Calculated properties

formula & system & functional & remark & result \\
\hline
gaseous WO2S & name: dioxosulfidotungsten & binary-encounter-Bethe (BEB) theory on Hartree-Fock orbitals with an ωB97M-V threshold & not checked against measurements; Hartree-Fock's electronic state may differ from DFT's & total electron-impact ionization cross section at 10 eV 0.0205 Å²; total electron-impact ionization cross section at 12 eV 0.463 Å²; total electron-impact ionization cross section at 15 eV 1.55 Å²; total electron-impact ionization cross section at 20 eV 3.84 Å²; total electron-impact ionization cross section at 30 eV 6.96 Å²; total electron-impact ionization cross section at 50 eV 9.52 Å² \\
dissociation of SO$_{2}$H$_{2}$ into HSO$_{2}$ and H in the gas phase & - & PBE0-D3(BJ)//ωB97X-D3(BJ) & not checked against measurements & bond dissociation energy at 0 K 2.83 eV \\